We ran DFT-HSE06 on diffusion of the B interstitial or interstitialcy along the Σ3 (112)[1-10] symmetric tilt grain boundary in diamond-cubic Si (charge state 0) (remark: not checked against measurements; a filled level lies in the conduction band, so the defect's own charge may not be the cell's) and found that its energy of the segregated defect minus that of the same defect in bulk Si is -1.33 eV.